Calculated properties

DFT (r2SCAN) run on CaYSe2F in P4/nmm, neutral selenium vacancy (next to 1 Y), calculated in a cell of 30 atoms finished: largest shift of a host atom = 0.598 Å
DFT (r2SCAN) run on zinc-blende magnesium sulfide, neutral interstitial lithium atom, calculated in a cell of 54 atoms finished: largest shift of a host atom = 0.117 Å